Simulation summary

crystal, space group, system, method, remark, result, expt.
Ta₂MnAl₃, P6₃/mmc, -, r²SCAN+rVV10, -, E_f -0.36 eV per atom, -
Mg₃Au₆In(102̄) surface, P2₁/m, -, DFT (PBEsol), -, surface energy per unit area 0.83 J/m², -
ε1-Cu₃Ge(100) surface, -, -, DFT (PBEsol), -, work function φ 4.86 eV, "Cu3Ge (Pmmn): work function 4.47 eV (epitaxial film on sapphire, average value, Kelvin probe force microscopy)"
Lu₂Mo₄O₁₅, P2₁/c, -, HSE06 hybrid DFT, -, calculated direct band gap 4.84 eV, -
Na2ZrN2, P-3m1, "neutral N vacancy, N-rich", r2SCAN meta-GGA, -, ΔE_f -0.95 eV, -
YCo3B2, P6/mmm, -, r2SCAN meta-GGA, -, K_0 206 GPa, -
Sr₂Pr₂NiCrO₈, Amm2, -, r²SCAN+rVV10, 4f moments left out; the magnetic order is undecided, net spin moment 0.29 μ_B/atom, -
CaCo2As2, I4/mmm, -, r²SCAN+rVV10, -, mean atomic volume 16.0 Å3/atom, -